Simulation summary

Formula; Symmetry; Case; Method; Remark; Result
amorphous 3:2:1 indium-gallium-zinc oxide; -; "O atom (bonded to 1 In and 2 Ga; 3.90 Å from the defect) at interstitial H (charge -1; as H on metal; nearest metals Ga at 1.8 Å, In at 2.0 Å, Zn at 2.4 Å, In at 2.5 Å and Ga at 2.8 Å)"; HSE06 on r2SCAN geometries; "such values missed their lab check; a learned potential made the glass; usually not the lowest form at this charge; includes a lasting rearrangement of the glass"; C_Q(¹⁷O) 3.61 MHz
gas-phase dissociative ionization e⁻ + SiH3(SMe) → SiH3 + SMe⁺ + 2 e⁻; -; -; r2SCAN-D4//ωB97X-D3(BJ); not checked against measurements; minimum energy thermochemically required for the reaction at 0 K 12.46 eV
a-HfO2 slab with 6.7 surface OH per nm²; -; tetrakis(tert-butoxo)hafnium adsorbed, supercell area of 2.39 nm²; r2SCAN+rVV10; one patch of a glass that a learned potential made; "closest approach of the molecule's Hf to any surface O atom 2.16 Å; closest approach of the molecule's O to any surface Hf atom 2.27 Å; closest approach of the molecule's O to any surface H atom 1.61 Å; maximum Hf-O bond elongation upon adsorption 17 %; net molecular charge in the adsorbed state (Bader partitioning) 0.02 e"
the gas-phase dissociative ionization e⁻ + ZrCpCl3 → ZrCpCl2 + Cl⁺ + 2 e⁻; -; -; PBE0-D3(BJ)//ωB97X-D3(BJ); not checked against measurements; minimum energy thermochemically required for the reaction at 0 K 17.65 eV
gas-phase reaction Al(CH3CH(CH3)O)(CH3)2 + Si(OCH3)(OSiH3)3 → Al(CH3CH(CH3)O)(CH3O)(CH3) + Si(CH3)(OSiH3)3; -; "second reactant: a molecular model of a methoxy group; surface modeled: silica"; ωB97X-D3(BJ); -; "R_Al–C (reacting bond in reactant 1) 1.95 Å; Mayer bond order of the reacting Al-C bond in the first reactant 1.08; Hirshfeld charge of Al in the first reactant 0.61 e; Si–O interatomic distance for the bond undergoing reaction in the second reactant 1.62 Å; Mayer's bond order for the reacting silicon-oxygen bond in the second-listed reactant 1.24; Hirshfeld charge of the reacting Si atom in the second reactant 0.6 e"
bare Ru(0001) surface; -; ordered monolayer of the carboxylic acid C11H5F17O2 (R-COOH → RCOO* + ½ H2, R = 1H,1H,2H,2H-perfluorodecyl), packing density 3.17 molecules/nm², 2 per supercell; rev-vdW-DF2; "this kind of calculation missed its lab check; such tilts were far too large"; average chain tilt angle with respect to the surface normal 40 °
Si(100)-(2×1):H with one H on each dimer atom; -; etch step Cl2(g) → Cl (on a further Si) + Cl (on the site's own Si and its neighbour Si), with the surface's Si-Si (the named bond) parted (the first reaction of Cl2 near the Si-Si dimer bond of (*Si)2(*SiH)SiCl), cell area 1.18 nm²; rev-vdW-DF2//r2SCAN+rVV10; not checked against measurements; "adsorption energy before reaction (negative if bound) -0.29 eV; reaction energy referenced to the separated reactants -1.55 eV"
the gas-phase reaction IrHBr2 → IrBr + HBr; -; -; PBE0-D3(BJ); "not checked against measurements; the saddle lies below the separated products"; "one-step enthalpic barrier at 298 K 155.0 kJ/mol; ΔS^‡ for one step at 298 K, 1 bar 6 J/(mol K)"
ZrIr3B4; P63/m; DFT-r2SCAN optimised crystal structure; DFT-HSE06; -; "ρ₀λ product along a (constant mean free path approximation) 29.6 ×10⁻¹⁶ Ω m²; resistivity–mean free path product for transport along c, constant-λ approximation 11.6 ×10⁻¹⁶ Ω m²; ρλ product (constant mean free path, from the direction-averaged conductivity) 19.5 ×10⁻¹⁶ Ω m²"
Si monovacancy on the Pd termination of Fe2P-type Pd2Si(10-11); -; bulk-truncated surface, most stable termination; DFT-r2SCAN; "not checked against measurements; a lower path may exist; a lower form of the defect may exist; the crystal distorts easily, so it may depend on the cell"; magnitude of the imaginary frequency at the saddle point, across [010] 3.3 THz
gas-phase reaction AlH2(CH3) → AlH(CH2) + H2; -; -; r2SCAN-D4//PBE0-D3(BJ); "the same calculation in ωB97M-V missed its lab check on main-group barriers; the saddle lies below the separated products"; enthalpy barrier at 298 K for one step 271.2 kJ/mol
CH2NH* → CH2N* + H* on the Mo/N-terminated β-Mo2N(001) surface; -; -; r2SCAN+rVV10//rev-vdW-DF2; not checked against measurements; reaction energy E_rxn, non-interacting separate adsorbates 0.04 eV